Computed values

compound & symmetry & method & result \\
\hline
Tl3VSe4 & I-43m & PBEsol+DMFT & maximum PM-phase persistent d-shell moment 0.031 μB; maximum instantaneous local moment of a d shell 1.760 μB \\
Ta5As2P3 & P-6m2 & r2SCAN+SOC & electronic DOS in a window of about ±0.2 eV centered on the Fermi energy 0.128 states/eV per atom \\